AgHg2GaSe4 in I-42m, neutral Hg vacancy, 32-atom cell, from the pure elements; HSE (remark: doubtful: it includes the strain energy of another functional's geometry); formation energy 2.8 eV
CdSbI in No. 11, nanosheet, 1-layer; SevenNet-l3i5+D3(BJ) (machine-learned potential); E<sub>f</sub> -0.3 eV/atom
Mn<sub>2</sub>RhAuSb<sub>2</sub> in No. 115; GGA-PBEsol; spin polarization near the Fermi level 59.04 %; maximum site-projected spin moment 3.810 μB; magnetocrystalline anisotropy per atom (positive favours an easy axis over an easy plane) -0.026 meV atom⁻¹; K<sub>u</sub> -0.216 MJ/m³; μ<sub>orb</sub> of the most magnetic element 0.029 μB
ZrTiGe<sub>2</sub>O<sub>8</sub> in No. 8, neutral interstitial H (H<sub>i</sub>), 36-atom supercell; HSE; theoretical widest DOS gap near the Fermi level E<sub>F</sub> 3.293 eV; theoretical occupied-unoccupied gap 1.545 eV; total magnetization of the cell 1 μB; maximum site-projected spin moment 0.701 μB
In<sub>4</sub>Ga<sub>2</sub>PAs<sub>5</sub> in No. 5, Sn at the In position (Sn<sub>In</sub>) (next to 3 As and 1 P), sublattice concentration 1/12; r²SCAN; theoretical occupied-unoccupied gap 0.000 eV
TlCdInBr<sub>6</sub> in No. 149; SG4 (remark: doubtful); effective mass of electrons 0.57 m0
La2GaAlSi4 in Amm2; GGA-PBEsol (remark: doubtful); La<sub>2</sub>GaAl<sub>5</sub>–La<sub>2</sub>GaSi<sub>5</sub> mixing energy (Amm2 endmembers as reference) -6.298 meV atom⁻¹
Ba<sub>2</sub>Sr<sub>4</sub>MgIn in No. 99; r²SCAN; theoretical E<sub>gap</sub> 0.0 eV
CoPt<sub>4</sub>Ni<sub>4</sub>(100) slab in No. 139, 11.9 Å slab; HISS; magnetization M 0.8 μ_B/atom
Cs<sub>2</sub>InBr<sub>3</sub>Cl<sub>2</sub> in No. 8; PET-OMat-S+D3(BJ) (machine-learned potential); cell volume per atom 39 Å^3/atom
Sc<sub>3</sub>InGaN<sub>5</sub>(010) slab in No. 44, 9.0 Å slab; HSE; surface formation energy 1.0 J/m²
Ca<sub>2</sub>RuGa in No. 160; PBEsol+DMFT; max. long-lived d moment (PM state) 0.089 μB; largest instantaneous d-shell magnetic moment 1.358 μB; effective mass enhancement 1.081
chalcopyrite CuInSe<sub>2</sub>, W at the In position (W<sub>In</sub>), sublattice concentration 1/10; SevenNet-0 (machine-learned potential); energy of substitution 1.9 eV
TaNb2Se3 in R32; WC; electronic density of states near the Fermi level (within about 0.4 eV) 0.710 states/eV per atom; largest normal-mode wavenumber at the simulation cell's Brillouin-zone center 259.7 cm⁻¹
BaPd<sub>2</sub>Ga in No. 59; SevenNet-l3i5 (machine-learned potential); cell volume per atom 24 Å^3/atom
Ca<sub>2</sub>PdAl<sub>3</sub> in No. 166, Ga at the Al position (Ga<sub>Al</sub>), sublattice concentration 1/12; GGA-PBEsol; electronic density of states near the Fermi level (within about 0.4 eV) 0.484 states/eV per atom
Fr<sub>2</sub>HgF<sub>2</sub>Cl<sub>2</sub>(100) slab in No. 139, 5.0 Å slab; r²SCAN; conduction band minimum below the vacuum level 2.5 eV
LaBiO2I2 in P4mm; r2SCAN+D3(BJ); cell volume per atom 25 Å^3/atom
CrIr<sub>2</sub>Zn in No. 123; GGA-PBEsol; cell volume per atom 13 Å^3/atom
Gd<sub>2</sub>Ge<sub>2</sub>O<sub>7</sub>(110) slab in No. 12, 16.6 Å slab; GGA-PBEsol; conduction band minimum below the vacuum level 3.2 eV
Nb<sub>3</sub>VIr<sub>4</sub> in No. 139; GGA-PBEsol; cell volume per atom 15 Å^3/atom
MgSc<sub>2</sub>SnO<sub>6</sub>(10-10) slab in No. 164, 5.8 Å slab; r²SCAN; VBM depth below vacuum 5.8 eV
CaZn<sub>3</sub>Ge<sub>2</sub> in No. 12; GGA-PBEsol; lowest zone-center optical phonon frequency (negative if imaginary) 42.69 cm⁻¹
CaPd<sub>12</sub> in No. 191, Co at the Pd position (Co<sub>Pd</sub>) (10-fold site), sublattice concentration 1/36; HSE (remark: doubtful); total magnetization of the cell 12.63 μB